First-principles data

| crystal | symmetry | system | method | remark | result | experiment |
|---|---|---|---|---|---|---|
| rhombohedral KRhS₂ | R3̄m, #166 | - | PET-MAD-S 1.6 (machine-learned potential) | - | average volume per atom 19.9 A^3/atom | - |
| hexagonal ScTiRh | P6̄2m, #189 | - | HSE06 | - | average DOS within approximately ±0.2 eV of the Fermi level 0.855 states/eV per atom | - |
| TiTa4Mo | C2/m | +1.5% uniaxial strain along [100] | r2SCAN | - | longest Mo bond length in the first coordination shell 2.800 Å; mean lateral strain ε_lat -0.524 % | - |
| trigonal Pd₂AuSn₂ | P3m1, #156 | - | WC | doubtful: it includes the strain energy of another functional's geometry | formation energy per atom -0.42 eV per atom | - |
| BaSnS3 | C2/m | - | PET-OMAD-S (machine-learned potential) | without LO-TO splitting | highest-frequency Γ mode without LO–TO splitting 339 cm^-1 | - |
| trigonal RbK₃Na₂Sb₂ | P3m1, #156 | - | r2SCAN | - | reciprocal of the direction-averaged inverse hole effective mass 0.765 m0 | - |
| trigonal TiV₂S₄Se₂ | P3̄m1, #164 | - | vdW-DF2 | - | average DOS within approximately ±0.2 eV of the Fermi level 0.480 states/eV per atom; spin polarisation of the electronic states near the Fermi level 70.19 %; highest spin magnetic moment among all atomic sites 1.140 μB | - |
| rock-salt magnesium selenide | Fm3̄m, #225 | - | r2SCAN | - | calculated minimum vertical band gap 3.439 eV | MgSe (zincblende, F-43m): band gap = 4.0 eV |
| monoclinic SnPbSi₂CGe₃ | Cm, #8 | - | HSE06 | - | formation energy per atom 0.39 eV per atom | - |
| trigonal LiYTe₂ | P3m1, #156 | - | AM05 | - | calculated band gap 1.31 eV | - |
| full-Heusler NbFe₂Al | - | - | PBEsol | - | min. optical phonon freq. at Γ (imag. as negative) 235.8 cm^-1; κ_l,avg (300 K) 41.95 W m⁻¹ K⁻¹; average κ_L at 300 K (isotopically pure) 44.45 W m⁻¹ K⁻¹ | - |
| Ag4CaAs2 | R-3m | on the lattice of Ag4CaSb2 | PBEsol | - | average DOS within approximately ±0.2 eV of the Fermi level 0.109 states/eV per atom | - |
| tetragonal WPt₂In | P4/mmm, #123 | - | PBEsol | - | bulk modulus K 207 GPa | - |
| trigonal Ga₂AlNP₂ | P3m1, #156 | +3% biaxial strain in the (0001) plane, other dimensions held | r2SCAN | - | avg. NN distance r_NN 2.170 Å; shortest P nearest-neighbour distance 2.331 Å; longest P bond length in the first coordination shell 2.361 Å | - |
| rhombohedral GaSi₂Ge | R3m, #160 | - | LDA | - | average DOS within approximately ±0.2 eV of the Fermi level 0.372 states/eV per atom; avg. Fermi velocity v_F 10.66 10⁵ m/s | - |
| fcc gold | - | - | PBEsol | - | calculated density 19.24 g/cm3; avg. NN distance r_NN 2.886 Å; unit cell dimension a 4.082 Å; ⟨d⟩ from the Au site to its 12 NNs 2.886 Å | density = 19.32 g/cm³ (fcc, 273 K), a = 4.07 Å (fcc, 298 K) |
| rhombohedral Zn₅S₄Te | R3m, #160 | - | PBEsol+D3(BJ) | - | average volume per atom 20.7 A^3/atom | - |
| tetragonal HfTiNbSn | P4mm, #99 | - | PBEsol | without LO-TO splitting | highest-frequency Γ mode without LO–TO splitting 248 cm^-1 | - |
| tetragonal Cu₃Sn | I4/mmm, #139 | - | r2SCAN | without LO-TO splitting | highest-frequency Γ mode without LO–TO splitting 204 cm^-1 | - |
| CuAgZnSiS4 | I-4 | - | r2SCAN0 | - | calculated minimum vertical band gap 3.416 eV | - |
| C15 TiCo₂ | - | - | HSE06 | - | min. optical phonon freq. at Γ (imag. as negative) -77.67 cm^-1 | - |
| rhombohedral InGaAl₃Sb₅ | R3m, #160 | - | PBEsol | - | formation energy per atom -0.10 eV per atom | - |
| rock-salt yttrium arsenide | Fm3̄m, #225 | - | r2SCAN | - | Poisson's ratio ν_H in the Hill approximation 0.216; isotropic aggregate V_P 5.354 km s⁻¹; shear sound speed (polycrystalline) 3.221 km s⁻¹; θ_D from elastic constants 364.3 K | - |
| tetragonal RbAuH₃ | I4/mmm, #139 | - | optPBE-vdW | - | θ_D from elastic constants 171.9 K | - |
| tetragonal Sc₂RhAu | P4/mmm, #123 | - | PBEsol | - | formation energy per atom -0.89 eV per atom | - |
| cubic Ba₂ZnSeO₆ | Fm3̄m, #225 | - | PBEsol | - | average volume per atom 12.5 A^3/atom | - |
| TiRh2Pd | P4/mmm | - | LAK | - | average DOS within approximately ±0.2 eV of the Fermi level 0.864 states/eV per atom; avg. Fermi velocity v_F 3.821 10⁵ m/s | - |
| orthorhombic Ag₂InF₅ | Immm, #71 | - | r2SCAN | without LO-TO splitting | highest-frequency Γ mode without LO–TO splitting 573 cm^-1 | - |
| rhombohedral Ba₂MgPd | R3m, #160 | - | SG4 | - | average volume per atom 39.1 A^3/atom | - |
| orthorhombic SmNi₂P₂ | Fmmm, #69 | - | MS0 | doubtful: the run may have ended in a false, metastable or unconverged electronic or spin state | net magnetic moment μ 0.22 μB per atom | - |
| tetragonal K₃Ca₂F₇ | I4/mmm, #139 | - | PBEsol | - | calculated minimum vertical band gap 6.135 eV | - |
| CaMoSe4 | I41/a | - | r2SCAN | doubtful: the gap is so narrow that the bands may be inverted | reciprocal of the direction-averaged inverse hole effective mass 0.943 m0 | - |